Computed values

Task: estimate the r²SCAN-D4//ωB97X-D3(BJ) result for the gas-phase dissociation SnCl3(SMe) → SnCl2(SMe) + Cl (remark: not checked against measurements).
Answer: bond dissociation energy (BDE) at 0 K 3.47 eV

Task: estimate the LAK with a full core hole on r²SCAN geometries result for an O atom (neighbours Ga at 1.85 Å (which has 4 O), Ga at 1.94 Å (4 O), Zn at 1.96 Å (4 O)) in InGaZnO4 in the amorphous phase (non-defective cell, melt-quench realization 5, spectrum broadened by 1 eV, photon energies calibrated using the experimental ZnO peak) (remark: such values missed their lab check; a learned potential made the glass).
Answer: oxygen K-edge XAS onset (0.25 Mb cross-section threshold) 532.19 eV, O K-edge absorption centroid position in the 528–548 eV window 538.75 eV, O K-edge XANES peak energy (peak 1 of 3) 535.2 eV, energy of the 2nd of 3 peaks in the O K-edge XANES 538.1 eV and O K-edge absorption peak energy (3rd of 3 peaks) 545.9 eV

Q: What does HSE06 (partly with r²SCAN force constants) + T-matrix and Boltzmann transport give for a germanium atom occupying an arsenic lattice site in zinc blende GaAs (F-43m) (net charge -1 per defect, number density 1 x 10^20/cm^3, scattering by free charge carriers excluded) (remark: the same calculation in r2SCAN missed its lab check on dopants that give free carriers; the defect's scattering is probably a little low; the change in the bonds probably reaches beyond the atoms calculated)?
A: The phonon thermal conductivity kph at 300 K for a Casimir length of 20 nm is 7.05 W/(m K), the phonon thermal conductivity kph at 300 K for a Casimir length of 100 nm is 16.1 W/(m K) and the phonon thermal conductivity kph at 300 K for a Casimir length of 1000 nm is 30.8 W/(m K).

Task: estimate the ωB97M-V//r²SCAN+rVV10 with a CCSD(T) cluster correction result for the reaction Si-H* + BuSH → Si-SBu* + H2 (BuSH = butanethiol) on 4H-SiC(0001) surface with each outermost Si atom capped by a single H (in-plane cell area 0.98 nm²) (remark: r2SCAN+rVV10 missed its lab check on barriers; on the hexagonally stacked one of this polytype's two terraces).
Answer: transition-state energy relative to the separated reactants 2.05 eV

Task: estimate the r2SCAN result for a Zn atom (bonded to 4 O and 1 H; to 4 O without the defect; 2.15 Å from the defect) at an O vacancy holding one H (charge -1; as H on metal; the missing O was bonded to 2 Ga and 2 Zn; nearest metals Ga at 1.4 Å, Ga at 1.7 Å, Ga at 2.1 Å, Ga at 3.0 Å and Ga at 3.6 Å) in amorphous Ga-Zn-O with Ga:Zn = 5:1 (remark: such values missed their lab check; a learned potential made the glass; metals trap two of the electrons, and in HSE06 such forms are almost never as stable as charge +1).
Answer: electric quadrupole interaction constant C_Q(⁶⁷Zn) 26.1 MHz and quadrupolar asymmetry 0.62

Task: estimate the transition-state theory on rev-vdW-DF2//r²SCAN+rVV10 result for the reaction Si-H* + AlMe2(OiPr) → Si-AlMe(OiPr)* + CH4 (ligand exchange on a hydrogen-ended surface) on Si(111) slab whose topmost Si atoms each carry one H (A_cell = 1.15 nm²) (remark: not checked against measurements).
Answer: log10 k for the surface reaction of the adsorbed reactant (k in s⁻¹, 100 °C) -3.2, log10 k for the surface reaction of the adsorbed reactant (k in s⁻¹, 200 °C) -0.1, log10 k for the surface reaction of the adsorbed reactant (k in s⁻¹, 300 °C) 1.9 and log10 k for the surface reaction of the adsorbed reactant (k in s⁻¹, 400 °C) 3.4

Task: estimate the RPBE//rev-vdW-DF2 result for SiH2(CH3)2* on Co(0001) (remark: the same calculation in rev-vdW-DF2 missed its lab check; some starts fell apart, so it may be short-lived).
Answer: energy of adsorption (negative = exothermic) 0.20 eV and formation energy relative to CH4(g), SiH4(g) and H2(g) 0.85 eV

Q: What does PBE0-D3(BJ) give for the gas-phase reaction CH2CCHC(CH2)OH → CH2CCCCH2 + H2O?
A: The ν‡ (magnitude of the imaginary frequency) is 584 cm⁻¹, the breaking C-H bond distance at the TS is 1.755 Å, the breaking C-O bond distance at the TS is 1.594 Å and the length of the forming O-H bond in the transition state is 1.05 Å.

Q: What does r²SCAN+rVV10 give for the reaction Hf(MeCp)2Me(OMe) → C14H19HfO* + H* (by C-H scission; Hf(MeCp)2Me(OMe) = methoxo(methyl)bis(methylcyclopentadienyl)hafnium) at a full inhibitor layer of aniline (bound by aniline → C6H6N* + ½ H2; 1.9 per nm²), less one molecule per cell, on clean ruthenium (0001) surface (in-plane cell area 1.57 nm²) (remark: an unconfirmed saddle; other bonds change too)?
A: The r‡(C–H) for the reacting atoms is 1.54 Å, the r‡(H–Ru) for the reacting atoms is 1.64 Å and the r‡(C–Ru) for the reacting atoms is 2.08 Å.

Task: estimate the transition-state theory on CCSD(T)//PBE0-D3(BJ) result for the gas-phase reaction In(iPr)3 → InH(iPr)2 + propene (remark: not checked against measurements).
Answer: log10 of the high-pressure-limit unimolecular rate constant k∞ in s⁻¹ at 200 °C -3.6, log10 of the high-pressure-limit unimolecular rate constant k∞ in s⁻¹ at 300 °C -0.8 and log10 of the high-pressure-limit unimolecular rate constant k∞ in s⁻¹ at 400 °C 1.2

Q: What does r²SCAN+rVV10 give for dichlorobis(cyclopentadienyl)hafnium adsorbed on bare TiN(100) slab (in-plane cell area 1.16 nm²) (remark: not checked against measurements)?
A: The molecular adsorption energy, E(surface + molecule) − E(surface) − E(molecule) is -1.32 eV.

Task: estimate the r2SCAN result for a Ga atom (bonded to 5 O; to 4 O without the defect; 3.12 Å from the defect) at an O vacancy holding two H (charge +2; as one H on metal and a hydroxyl; the missing O was bonded to 2 In, 1 Ga and 1 Zn; nearest metals In at 2.0 Å, In at 2.2 Å, Ga at 2.2 Å, Zn at 2.9 Å and Ga at 3.4 Å) in a-In–Ga–Zn–O with cation ratio In:Ga:Zn = 3:1:2 (remark: such values missed their lab check; a learned potential made the glass).
Answer: ⁷¹Ga quadrupolar coupling constant C_Q 23.7 MHz and quadrupolar asymmetry 0.16